## monoclinic Li2Ga2Se3Te in #5, -1% (010) biaxial strain
PBEsol results
lowest optical phonon at the zone centre (negative if imaginary): 59.03 cm⁻¹
mean electronic relative permittivity: 6.494
long-wavelength refractive index (mean over directions): 2.548

## tetragonal NbCu2 intermetallic in #139
PBEsol results
lowest optical phonon at the zone centre (negative if imaginary): 159.4 cm⁻¹

## orthorhombic SnPb3C2Ge2 in #25
r2SCAN results
lowest optical phonon at the zone centre (negative if imaginary): 31.06 cm⁻¹

## rhombohedral MnHgSe2 (manganese mercury selenide) in #166
PBEsol results
lowest optical phonon at the zone centre (negative if imaginary): 13.49 cm⁻¹

## tetragonal Sc3RhZn2 intermetallic in #123, cell parameters taken from Y3RhZn2
PET-OMat-S (machine-learned potential) results
lowest optical phonon at the zone centre (negative if imaginary): 59.57 cm⁻¹

## monoclinic AuSbO4 in #15
rVV10 results
lowest optical phonon at the zone centre (negative if imaginary): 85.07 cm⁻¹

## tetragonal LaSeBr in #129
LDA results
lowest optical phonon at the zone centre (negative if imaginary): 66.56 cm⁻¹

## Ag2Tl2S3Se in C2
PBEsol results
lowest optical phonon at the zone centre (negative if imaginary): 29.21 cm⁻¹

## CsCl-type CoSi in Pm-3m, +1% uniaxial strain along [001]
r2SCAN results
lowest optical phonon at the zone centre (negative if imaginary): 287.8 cm⁻¹

## Hf2ZrTi3N6 in C2/m, at 3 GPa
PET-OMat-S (machine-learned potential) results
lowest optical phonon at the zone centre (negative if imaginary): 88.35 cm⁻¹

## TaNb2S6H3 in Cm
HSE06+D3(BJ) results
lowest optical phonon at the zone centre (negative if imaginary): 151.7 cm⁻¹

## rhombohedral La2Rh3Ge (lanthanum rhodium germanide) in #166, -4.5% biaxial strain parallel to (0001), zero out-of-plane strain
PBEsol results
lowest optical phonon at the zone centre (negative if imaginary): 75.79 cm⁻¹